Calculated properties

formula & symmetry & case & functional & remark & result \\
\hline
diffusion of V_O along the (-101) twin interface in monoclinic-phase HfO2 & - & defect charge state 0 & DD-PBE0 & the same calculation in r2SCAN missed its lab check & migration barrier (along [-10-1]) 1.98 eV \\
hexagonal MoC (molybdenum carbide) & P-6m2 & Cd(i) migration & optB86b-vdW on r2SCAN geometries & not checked against measurements & migration barrier (within the (001) plane) 1.78 eV; upper bound on the migration barrier (in all three dimensions) 3.65 eV; solution energy at the highest saddle (against bulk Cd) 13.69 eV; energy of the true interstitial above the lowest form, where it takes a host atom's site 1.61 eV; migration barrier as a true interstitial, never resting on a host atom's site 3.24 eV \\